Calculations on the reaction Mo(cht)(CO)3 → C10H7MoO3* + H* (by C-H scission, on the surface's metal atoms; Mo(cht)(CO)3 = tricarbonyl(cycloheptatriene)molybdenum) at a full inhibitor layer of acetic acid (bound by AcOH → C2H3O2* + ½ H2; 5.6 per nm²) on bare TiN(100) surface (1.78 nm² supercell, gas pressure 10 Pa) with transition-state theory on optB88-vdW//r2SCAN+rVV10 (remark: not checked against measurements; from a constrained structure, not a true saddle; the final products' energy is unknown; with estimated vibrations) yield a log10 of net reaction events per site per second at 150 °C, disregarding competing reactions of -41.9, a log10 of net reaction events per site per second at 250 °C, disregarding competing reactions of -34.6 and a log10 of net reaction events per site per second at 350 °C, disregarding competing reactions of -29.5. With transition-state theory on r2SCAN+rVV10, we obtain for the reaction Ru(EtCp)(dmpd) → C14H19Ru* + H* (by C-H scission; Ru(EtCp)(dmpd) = (2,4-dimethylpentadienyl)(ethylcyclopentadienyl)ruthenium) at a full inhibitor layer of trimethoxy(propyl)silane (bound by Si(nPr)(OMe)3 → SiC6H15O3* + ½ H2; 1.9 per nm²) on Ru (0001), bare (1.57 nm² supercell, gas pressure 10 Pa) (remark: not checked against measurements; a product has no bond to the surface, and might desorb; an unconfirmed saddle; assumes that the H is carried off; with estimated vibrations) a log10 of net reaction events per site per second at 150 °C, disregarding competing reactions of -12.9, a log10 of net reaction events per site per second at 250 °C, disregarding competing reactions of -10.7 and a log10 of net reaction events per site per second at 350 °C, disregarding competing reactions of -9.1. Calculations on the reaction O-H* + Ru(tmm)(CO)3 → O-Ru(CO)3(tmm·H)* (Ru(tmm)(CO)3 = tricarbonyl(trimethylenemethane)ruthenium) at a full inhibitor layer of (3-aminopropyl)triethoxysilane (bound by APTES + H* → SiC7H18NO2* + C2H6O; 1.4 per nm²) on a-SiO$_2$ with an OH site density of 4.1 sites/nm² (1.45 nm² supercell, gas pressure 10 Pa) with transition-state theory on HSE06-D3(BJ)//r2SCAN+rVV10 (remark: not checked against measurements; an unconfirmed saddle; one patch of a glass that a learned potential made; the product can fall back, so it assumes a further step that takes 1 s; the slab has a lower form; with estimated vibrations) yield a log10 of net reaction events per site per second at 150 °C, disregarding competing reactions of -19.8, a log10 of net reaction events per site per second at 250 °C, disregarding competing reactions of -18.7 and a log10 of net reaction events per site per second at 350 °C, disregarding competing reactions of -18.0. With transition-state theory on r2SCAN+rVV10, we obtain for the reaction [C4H9S]* + TaCl5 → Cl* + [C4H9S]TaCl4 at a full inhibitor layer of butanethiol (bound by BuSH → C4H9S* + ½ H2; 6.1 per nm²) on Cu (111), bare (1.48 nm² supercell, gas pressure 10 Pa) (remark: not checked against measurements; from a constrained structure, not a true saddle; the final products' energy is unknown; the top may be a constrained point on the way into the layer; with estimated vibrations) a log10 of net reaction events per site per second at 250 °C, disregarding competing reactions of -38.7, a log10 of net reaction events per site per second at 400 °C, disregarding competing reactions of -30.1 and a log10 of net reaction events per site per second at 550 °C, disregarding competing reactions of -24.6. Calculations on the reaction O-[C3H9Si]* + MoCl5 → O-MoCl4* + [C3H9Si]Cl at a full inhibitor layer of (dimethylamino)trimethylsilane (bound by SiMe3(NMe2) + H* → SiC3H9* + C2H7N; 2.5 per nm²), less one molecule per cell, on amorphous-like RuO$_2$ layer on Ru(0001) with 3.8 surface OH per nm² (modelling Ru's native oxide) (1.57 nm² supercell, gas pressure 10 Pa) with transition-state theory on optB88-vdW//r2SCAN+rVV10 (remark: not checked against measurements; a surface atom is drawn up, over an unknown barrier; an unconfirmed saddle; its electronic state is in doubt; one patch of a glass that a learned potential made; other bonds change too; with estimated vibrations) yield a log10 of net reaction events per site per second at 250 °C, disregarding competing reactions of -10.2, a log10 of net reaction events per site per second at 400 °C, disregarding competing reactions of -7.2 and a log10 of net reaction events per site per second at 550 °C, disregarding competing reactions of -6.2. With transition-state theory on r2SCAN+rVV10, we obtain for the reaction pyrrole → C4H4N* + H* (by C-H scission) on Mo (110), bare (1.12 nm² supercell, gas pressure 10 Pa) (remark: this method missed its lab check on sticking probabilities; assumes that the H is carried off) a log10 of net reaction events per site per second at 150 °C, disregarding competing reactions of 4.3, a log10 of net reaction events per site per second at 250 °C, disregarding competing reactions of 4.4, a log10 of net reaction events per site per second at 350 °C, disregarding competing reactions of 4.4 and a log10 of net reaction events per site per second at 450 °C, disregarding competing reactions of 4.4. With transition-state theory on ωB97M-V//r2SCAN+rVV10, we obtain for the reaction Mo(CO)6 → Mo(CO)5* + CO at a full inhibitor layer of aniline (bound by aniline + OH* → C6H6N* + H2O; 4.5 per nm²), less one molecule per cell, on a-Al$_2$O$_3$ with an OH site density of 7.2 sites/nm² (1.11 nm² supercell, gas pressure 10 Pa) (remark: not checked against measurements; no saddle was found; one patch of a glass that a learned potential made; the products lie above the transition state; the slab has a lower form; with estimated vibrations) a log10 of net reaction events per site per second at 150 °C, disregarding competing reactions of -21.2, a log10 of net reaction events per site per second at 250 °C, disregarding competing reactions of -17.2 and a log10 of net reaction events per site per second at 350 °C, disregarding competing reactions of -14.4. Calculations on the reaction HfCl4 → HfCl3* + Cl* at a full inhibitor layer of butanethiol (bound by BuSH → C4H9S* + ½ H2; 5.4 per nm²), less one molecule per cell, on bare Pt(111) (1.67 nm² cell, gas at 10 Pa) with transition-state theory on r2SCAN+rVV10 (remark: not checked against measurements; from a constrained structure, not a true saddle; the inhibitors move aside, over an unknown barrier; the product can fall back, so it assumes a further step that takes 1 s; the top may be a constrained point on the way into the layer; with estimated vibrations) yield a log10 of net reaction events per site per second at 150 °C, disregarding competing reactions of -2.7, a log10 of net reaction events per site per second at 250 °C, disregarding competing reactions of -4.5 and a log10 of net reaction events per site per second at 350 °C, disregarding competing reactions of -5.8. Calculations on the reaction N-H* + Ru(EtCp)2 → N-Ru(EtCp)* + EtCpH (Ru(EtCp)2 = bis(ethylcyclopentadienyl)ruthenium) at a full inhibitor layer of acetylacetone (enol) (bound by Hacac + NH2* → C5H7O2* + NH3; 3.4 per nm²) on amorphous Si$_3$N$_4$ surface with 4.3 NH$_2$ nm⁻² and 4.3 NH nm⁻² (1.16 nm² supercell, gas pressure 10 Pa) with transition-state theory on HSE06-D3(BJ)//r2SCAN+rVV10 (remark: not checked against measurements; from a constrained structure, not a true saddle; its edge-sharing tetrahedra may be unusually reactive; one patch of a glass that a learned potential made; the final products' energy is unknown; the slab has a lower form; with estimated vibrations) yield a log10 of net reaction events per site per second at 150 °C, disregarding competing reactions of -72.0, a log10 of net reaction events per site per second at 250 °C, disregarding competing reactions of -58.5 and a log10 of net reaction events per site per second at 350 °C, disregarding competing reactions of -49.4. With transition-state theory on r2SCAN+rVV10, we obtain for the reaction [C6H6N]* + Ru(EtCp)2 → EtCp* + [C6H6N]Ru(EtCp) (Ru(EtCp)2 = bis(ethylcyclopentadienyl)ruthenium) at a full inhibitor layer of aniline (bound by aniline + OH* → C6H6N* + H2O; 4.2 per nm²) on Cu$_2$O(100) model of the Cu native oxide, with 5.6 bridging OH sites per nm² (1.43 nm² supercell, gas pressure 10 Pa) (remark: not checked against measurements; a surface atom is drawn up, over an unknown barrier; from a constrained structure, not a true saddle; the final products' energy is unknown; with estimated vibrations) a log10 of net reaction events per site per second at 150 °C, disregarding competing reactions of -57.0, a log10 of net reaction events per site per second at 250 °C, disregarding competing reactions of -46.2 and a log10 of net reaction events per site per second at 350 °C, disregarding competing reactions of -38.8. Calculations on the reaction ethanedithiol → C2H5S2* + H* (ethanedithiol = 1,2-ethanedithiol) on bare W(110) (1.13 nm² cell, gas at 10 Pa) with transition-state theory on rev-vdW-DF2//r2SCAN+rVV10 (remark: this method missed its lab check on sticking probabilities; an upper limit; no saddle was found) yield a log10 of net reaction events per site per second at 150 °C, disregarding competing reactions of 4.4, a log10 of net reaction events per site per second at 250 °C, disregarding competing reactions of 4.4, a log10 of net reaction events per site per second at 350 °C, disregarding competing reactions of 4.3 and a log10 of net reaction events per site per second at 450 °C, disregarding competing reactions of 4.3. Calculations on the reaction C5H13O2Si* + H2O → C5H14O3Si + H* at a full inhibitor layer of trimethoxy(propyl)silane (bound by Si(nPr)(OMe)3 + H* → SiC5H13O2* + CH4O; 2.5 per nm²) on a-HfO$_2$ with an OH site density of 6.7 sites/nm² (1.19 nm² supercell, gas pressure 10 Pa) with transition-state theory on ωB97M-V//r2SCAN+rVV10 (remark: r2SCAN+rVV10 missed its lab check on layers' densities and losses; a higher saddle may lie on the way; one patch of a glass that a learned potential made; the loss may only thin the layer; with estimated vibrations) yield a log10 of net reaction events per site per second at 150 °C, disregarding competing reactions of -10.4, a log10 of net reaction events per site per second at 250 °C, disregarding competing reactions of -8.4, a log10 of net reaction events per site per second at 350 °C, disregarding competing reactions of -7.0 and a log10 of net reaction events per site per second at 450 °C, disregarding competing reactions of -5.9. With transition-state theory on rev-vdW-DF2//r2SCAN+rVV10, we obtain for the reaction HfCp2Me2 → Hf(C5H5)Me2* + C5H5* (HfCp2Me2 = bis(cyclopentadienyl)dimethylhafnium) on clean C54-TiSi$_2$(001) (1.57 nm² supercell, gas pressure 10 Pa) (remark: this method missed its lab check on sticking probabilities; a lower, reacted state exists; other bonds change too; the product can fall back, so it assumes a further step that takes 1 s; the saddle may be that of another motion; the slab has a lower form) a log10 of net reaction events per site per second at 150 °C, disregarding competing reactions of 4.1, a log10 of net reaction events per site per second at 250 °C, disregarding competing reactions of 4.1, a log10 of net reaction events per site per second at 350 °C, disregarding competing reactions of 3.9 and a log10 of net reaction events per site per second at 450 °C, disregarding competing reactions of 1.6. With transition-state theory on r2SCAN+rVV10, we obtain for the reaction [C5H13O2Si]* + Ru(tmm)(CO)3 → [C5H13O2Si]Ru(tmm)(CO)2* + CO (Ru(tmm)(CO)3 = tricarbonyl(trimethylenemethane)ruthenium) at a full inhibitor layer of trimethoxy(propyl)silane (bound by Si(nPr)(OMe)3 + H* → SiC5H13O2* + CH4O; 2.3 per nm²) on m-ZrO$_2$($\bar{1}$11) hydroxylated with 4.5 bridging OH nm⁻² (1.33 nm² supercell, gas pressure 10 Pa) (remark: not checked against measurements; from a constrained structure, not a true saddle; the final products' energy is unknown; with estimated vibrations) a log10 of net reaction events per site per second at 150 °C, disregarding competing reactions of -48.8, a log10 of net reaction events per site per second at 250 °C, disregarding competing reactions of -39.6 and a log10 of net reaction events per site per second at 350 °C, disregarding competing reactions of -33.3. With transition-state theory on r2SCAN+rVV10, we obtain for the reaction RuEt(CO)2* + H2 → RuH(CO)2* + C2H6 (with further changes of bonds) on Si(100)-(2×1), with one H on each dimer atom, carrying the product of Si-H* + RuCpEt(CO)2 → Si-RuEt(CO)2* + CpH (1.18 nm² supercell, gas pressure 10 Pa) (remark: not checked against measurements; a lower path may exist; includes a rearrangement of the surface; other bonds change too) a log10 of net reaction events per site per second at 150 °C, disregarding competing reactions of 2.7, a log10 of net reaction events per site per second at 250 °C, disregarding competing reactions of 2.7, a log10 of net reaction events per site per second at 350 °C, disregarding competing reactions of 2.7 and a log10 of net reaction events per site per second at 450 °C, disregarding competing reactions of 2.7. Calculations on the reaction BuPO3H2 → O2P(OH)Bu* + H* (by O-H scission, with the H going to the surface's N; BuPO3H2 = butylphosphonic acid) on bare cubic TaN(100), distorted (1.54 nm² supercell, gas pressure 10 Pa) with transition-state theory on r2SCAN+rVV10 (remark: this method missed its lab check on sticking probabilities; a structure isn't fully relaxed; an upper limit; no saddle was found; the adsorbed molecule has all but reacted; the ideal slab's distortion is peculiar to this cell) yield a log10 of net reaction events per site per second at 150 °C, disregarding competing reactions of 4.3, a log10 of net reaction events per site per second at 250 °C, disregarding competing reactions of 4.3, a log10 of net reaction events per site per second at 350 °C, disregarding competing reactions of 4.3 and a log10 of net reaction events per site per second at 450 °C, disregarding competing reactions of 4.2. Calculations on the reaction RuO4 → RuO4 (which only trades O with the surface, and is left with no bond to it) on a-WO$_3$ with 4.1 OH/nm² (W native oxide model) (1.46 nm² supercell, gas pressure 10 Pa) with transition-state theory on ωB97M-V//r2SCAN+rVV10 (remark: r2SCAN+rVV10 missed its lab check on sticking probabilities; a product has no bond to the surface, and might desorb; its electronic state is in doubt; one patch of a glass that a learned potential made; the product can fall back, so it assumes a further step that takes 1 s; the saddle covers only part of the step; the saddle may be that of another motion) yield a log10 of net reaction events per site per second at 150 °C, disregarding competing reactions of -10.6, a log10 of net reaction events per site per second at 250 °C, disregarding competing reactions of -8.6, a log10 of net reaction events per site per second at 350 °C, disregarding competing reactions of -7.8 and a log10 of net reaction events per site per second at 450 °C, disregarding competing reactions of -8.2. Calculations on the reaction Ru(tmm)(CO)3 → Ru(tmm)(CO)2* + CO (Ru(tmm)(CO)3 = tricarbonyl(trimethylenemethane)ruthenium) on OH-functionalized 4H-SiC(0001) with one group on each top-layer Si atom (0.98 nm² supercell, gas pressure 10 Pa) with transition-state theory on optB88-vdW//r2SCAN+rVV10 (remark: r2SCAN+rVV10 missed its lab check on sticking probabilities; a higher saddle may lie on the way; on the hexagonally stacked one of this polytype's two terraces) yield a log10 of net reaction events per site per second at 150 °C, disregarding competing reactions of -14.5, a log10 of net reaction events per site per second at 250 °C, disregarding competing reactions of -11.7, a log10 of net reaction events per site per second at 350 °C, disregarding competing reactions of -9.7 and a log10 of net reaction events per site per second at 450 °C, disregarding competing reactions of -8.3. Calculations on the reaction O-H* + MoO2Cl2 → O-MoO2Cl* + HCl at a full inhibitor layer of acetylacetone (enol) (bound by Hacac + OH* → C5H7O2* + H2O; 2.0 per nm²), less one molecule per cell, on a-TiO$_2$ with an OH site density of 4.1 sites/nm² (1.46 nm² supercell, gas pressure 10 Pa) with transition-state theory on ωB97M-V//r2SCAN+rVV10 (remark: not checked against measurements; from a constrained structure, not a true saddle; one patch of a glass that a learned potential made; with estimated vibrations) yield a log10 of net reaction events per site per second at 250 °C, disregarding competing reactions of 3.1, a log10 of net reaction events per site per second at 400 °C, disregarding competing reactions of 2.3 and a log10 of net reaction events per site per second at 550 °C, disregarding competing reactions of 1.8. Calculations on the reaction [C4H9O3P]H* + MoO2Cl2 → [C4H9O3P]MoO2Cl* + HCl at a full inhibitor layer of butylphosphonic acid (bound by BuPO3H2 + OH* → PC4H10O3* + H2O; 3.4 per nm²), less one molecule per cell, on a-MoO$_3$ surface (4.1 OH nm⁻²) representing the native oxide of molybdenum (1.46 nm² supercell, gas pressure 10 Pa) with transition-state theory on r2SCAN+rVV10 (remark: not checked against measurements; a structure isn't fully relaxed; from a constrained structure, not a true saddle; one patch of a glass that a learned potential made; the reference layer relaxed to a lower form; with estimated vibrations) yield a log10 of net reaction events per site per second at 250 °C, disregarding competing reactions of -0.7, a log10 of net reaction events per site per second at 400 °C, disregarding competing reactions of -0.8 and a log10 of net reaction events per site per second at 550 °C, disregarding competing reactions of -0.8. Calculations on the reaction Ge2H6 → GeH3* + GeH3* on clean germanium (100) surface with p(2×2) ordering of buckled dimers (1.28 nm² supercell, gas pressure 10 Pa) with transition-state theory on HSE06-D3(BJ)//r2SCAN+rVV10 (remark: r2SCAN+rVV10 missed its lab check on sticking probabilities; a lower path may exist; other bonds change too; the product can fall back, so it assumes a further step that takes 1 s; with estimated vibrations) yield a log10 of net reaction events per site per second at 150 °C, disregarding competing reactions of -3.3, a log10 of net reaction events per site per second at 250 °C, disregarding competing reactions of -4.8, a log10 of net reaction events per site per second at 350 °C, disregarding competing reactions of -5.8 and a log10 of net reaction events per site per second at 450 °C, disregarding competing reactions of -6.5. With transition-state theory on r2SCAN+rVV10, we obtain for the reaction [C5H13O2Si]* + Ru(tmm)(CO)3 → [C5H13O2Si]Ru(tmm)(CO)2* + CO (Ru(tmm)(CO)3 = tricarbonyl(trimethylenemethane)ruthenium) at a full inhibitor layer of trimethoxy(propyl)silane (bound by Si(nPr)(OMe)3 + H* → SiC5H13O2* + CH4O; 1.6 per nm²), less one molecule per cell, on amorphous Ta2O5 with 4.7 OH per nm² (1.27 nm² cell, gas at 10 Pa) (remark: not checked against measurements; an unconfirmed saddle; one patch of a glass that a learned potential made; the slab has a lower form; with estimated vibrations) a log10 of net reaction events per site per second at 150 °C, disregarding competing reactions of -17.1, a log10 of net reaction events per site per second at 250 °C, disregarding competing reactions of -14.0 and a log10 of net reaction events per site per second at 350 °C, disregarding competing reactions of -11.8. With transition-state theory on optB88-vdW//r2SCAN+rVV10, we obtain for the reaction Hf(NMe2)4 → C8H23HfN4* + H* (by C-H scission; Hf(NMe2)4 = tetrakis(dimethylamido)hafnium) at a full inhibitor layer of 3-hexyne (bound by hexyne → C6H9* + ½ H2; 3.4 per nm²) on Co (0001), bare (1.47 nm² supercell, gas pressure 10 Pa) (remark: not checked against measurements; a higher saddle may lie on the way; a product has no bond to the surface, and might desorb; assumes that the H is carried off; with estimated vibrations) a log10 of net reaction events per site per second at 150 °C, disregarding competing reactions of -22.1, a log10 of net reaction events per site per second at 250 °C, disregarding competing reactions of -18.9 and a log10 of net reaction events per site per second at 350 °C, disregarding competing reactions of -16.7.